LAK on r2SCAN geometries run on Zn-site-doped ZnO (P63mc, [Mo]/([Mo]+[Zn]) = 6.25%, N_Mo = 2.6×10²¹ cm⁻³), periodic array of neutral dopants, at the undoped r2SCAN lattice, site symmetry m, no spin-orbit coupling (remark: not checked against measurements; another form is close in energy, and other methods may prefer it) finished: mean energy of the lowest minority-spin Mo d level in the conduction band (above the valence band edge) = 3.97 eV, bottom of the lowest minority-spin Mo d level in the conduction band (above the valence band edge) = 3.69 eV, top of the lowest minority-spin Mo d level in the conduction band (above the valence band edge) = 4.19 eV, filling of the lowest minority-spin Mo d level in the conduction band = 0.0 %, share on Mo of the lowest minority-spin Mo d level in the conduction band = 69 %